Task: estimate the rev-vdW-DF2 result for a bilayer of GaSe-type GaInS2 (S-Ga-In-S from the bottom) on SnSe2 in AbC CbbC stacking (stacking written from the bottom layer up, anion sites capitalized, lattice mismatch fully accommodated by strain) (remark: not checked against measurements).
Answer: electrostatic potential step (vacuum above minus below) -194.6 mV

Q: What does rev-vdW-DF2 give for an antiparallel bilayer of GaSe-type AlSe on PtSe2 in AbC AccA stacking (sites lettered from the bottom, anions in capitals, strained to a common lattice) (remark: not checked against measurements)?
A: The electrostatic potential step (vacuum above minus below) is 271.0 mV, the interlayer shear mode of rigid layers is 16.1 cm-1 and the interlayer breathing mode of rigid layers is 26.9 cm-1.